Simulation summary

Cs1 O4 P1 Zn1 (Pnma) | r2SCAN meta-GGA | nearest-neighbour P–O distance 1.52 Å | nearest-neighbour Zn–O distance 1.91 Å | nearest-neighbour Cs–O distance 3.14 Å